First-principles data

A Mg-vacancy complex (VC–MgC) in cubic diamond (C) (charge -3, spin 1/2, about Ci symmetry, nucleus: C with 3 C at 1.49 to 1.51 Å and 1 Mg at 2.06 Å, 2.75 Å from the atom with the most spin, mean of 2 alike) was studied in HSE06, where its principal ¹³C hyperfine value (smallest in size) equals 50.8 MHz, its principal ¹³C hyperfine value (middle in size) equals 51.2 MHz, its principal ¹³C hyperfine value (largest in size) equals 111 MHz and its core-polarization part of the isotropic ¹³C hyperfine coupling equals -22.3 MHz.